Calculated properties

PbAl2ZrO6 (P-3m1)
functional: MACE-MPA-0 (machine-learned potential)
frequency of the lowest Γ-point optical mode (negative values denote imaginary frequencies): 55.94 cm⁻¹

tetragonal As$_{2}$O$_{2}$Se (I4/mmm)
functional: PBEsol
frequency of the lowest Γ-point optical mode (negative values denote imaginary frequencies): -184.7 cm⁻¹